Compound	System	Functional	Remark	Bond length Si-Cl [Å]	Shortest bond length Si-Si [Å]	Longest bond length Si-Si [Å]	Bond length Si-O (to the adsorbate) [Å]
Si(100)-(2×1), with one Cl on each dimer atom	surface Si atom (bonded to Cl and 2 Si, and to O of the adsorbate; 1.9 Å below the adsorbate-free surface's top heavy atom) beside reacted butanal (inserted into a surface Si-Si bond), coverage 0.85 per nm²	r²SCAN+rVV10	other products may be lower	2.05	2.33	2.36	1.64